r2SCANh predicts that orthorhombic Al27 As18 Cu9 Se17 Te1 (space group Pmm2, No. 25) has a magnetic moment of 0.0 μB per atom.